With hybrid DFT (HSE06), we obtain for Cs2RbRhF6 (R-3) (remark: doubtful: it includes the strain energy of another functional's geometry) an enthalpy of mixing ΔH_mix from the R-3 end members Cs3RhF6 and Rb3RhF6 of -20.23 meV per atom.